Computed values

[r2SCAN meta-GGA] Mg14SnSi (#187): occupation n_5s per Sn atom = 1.9, occupied Sn 5s band center relative to the Fermi level = -7.54 eV, occupation n_5p per Sn atom = 4.1, occupied Sn 5p band center relative to the Fermi level = -3.03 eV, occupation n_3p per Si atom = 4.0, occupied Si 3p band center relative to the Fermi level = -2.73 eV
[r2SCAN meta-GGA] V4CrPt5 (#123): occupation n_3d per V atom = 3.9, occupied V 3d band center relative to the Fermi level = -1.91 eV, occupation n_3d per Cr atom = 5.0, occupied Cr 3d band center relative to the Fermi level = -1.91 eV, occupation n_5d per Pt atom = 8.9, occupied Pt 5d band center relative to the Fermi level = -4.27 eV
[r2SCAN meta-GGA] MgZrAl (#189): absolute value of the nuclear quadrupole coupling constant of zirconium = 50.8 MHz, highest NQR transition frequency for Zr = 15.2 MHz
[r2SCAN meta-GGA] Hg4OF6 (P63mc): calculated Eg (direct) = 0.66 eV, calculated band gap with SOC = 0.51 eV